Calculated properties

Crystal & Case & Theory & Remark & Result \\
\hline
amorphous Ga-Zn-O with Ga:Zn = 2:1 & O atom (bonded to 1 Ga and 2 Zn; to 1 Ga and 3 Zn without the defect; 3.13 Å from the defect) at an O vacancy holding two H (charge 0; as two H on metals; the missing O was bonded to 2 Ga and 2 Zn; nearest metals Ga at 2.2 Å, Ga at 2.4 Å, Zn at 2.5 Å, Zn at 2.6 Å and Ga at 3.6 Å) & DFT-r2SCAN & not checked against measurements; a learned potential made the glass; with the core hole its sign may differ & initial-state O 1s core-level binding energy shift relative to the O average in the defect-free film -0.49 eV; initial-state chemical shift of the O 1s XPS binding energy from the same atom's defect-free value -0.31 eV \\
rs-ZnO with 12.5% Y and 6.25% charge-compensating vacancies on the cation sites & fully relaxed Zn$_{39}$Y$_{6}$O$_{48}$ supercell, one special quasi-random structure & r2SCAN+rVV10 & - & CN_eff(Zn) 5.6; average bond length l$_{av}$ of Zn 2.124 Å; CN_eff(Y) 5.7; average bond length l$_{av}$ of Y 2.237 Å; CN_eff(O) 5.3; average bond length l$_{av}$ of O 2.138 Å \\